DFT results

Br6 Fr2 Se1 [Fm-3m, No. 225]
functional: r2SCAN+rVV10
enthalpy of formation: -1.08 eV/atom

Cr1 Cu1 O6 Ru1 [P-31c, No. 163]
functional: r2SCAN
enthalpy of formation: -1.23 eV/atom

Cs2 O12 Pt1 U3 [R-3m, No. 166]
functional: r2SCAN
enthalpy of formation: -2.69 eV/atom

Ga1 Rh5 Zn6 [Immm, No. 71]
functional: r2SCAN
enthalpy of formation: -0.44 eV/atom